{"formula": "YZrCo", "sg": "P2₁/m", "xc": "r2SCAN meta-GGA", "largest spin moment within a sphere [μB]": 0.93}
{"formula": "ScTiIr", "sg": "P6̄2m", "xc": "r2SCAN meta-GGA", "resistivity times mean free path along worst axis [×10⁻¹⁶ Ω m²]": 24.4}
{"formula": "Bi₂CuPtO₆", "sg": "P2₁/c", "xc": "HSE06 hybrid DFT", "sizes of the largest moments within atomic spheres (Cu) [μB]": 0.72}
{"formula": "V7O13", "sg": "P1", "xc": "r2SCAN+U shifted to the HSE06 gap", "theoretical onset above band gap [eV]": 0.07, "onset of direct absorption at 10 per μm [eV]": 1.41, "direct absorption at 589 nm [per μm]": 40, "efficiency of an ideal solar cell 0.5 μm thick by direct absorption [%]": 30.3}
{"formula": "Ca₂Pd₈As", "sg": "Amm2", "xc": "r2SCAN meta-GGA", "formation energy [eV per atom]": -0.55}
{"formula": "ScMgZnGa", "sg": "F4̄3m", "xc": "r2SCAN meta-GGA", "interband ε2 (3 eV)": 22, "interband ε2 (5 eV)": 5.8}
{"formula": "Sr₂MnIr₄Ge₃", "sg": "P4̄m2", "xc": "r2SCAN meta-GGA", "volume [Å³ per atom]": 18.7}
{"formula": "KNa₂MnS₄", "sg": "I4̄2m", "xc": "r2SCAN+rVV10 shifted to the HSE06 gap", "refractive index at 589 nm (across c)": 3.15, "refractive index at 589 nm (along c)": 2.98}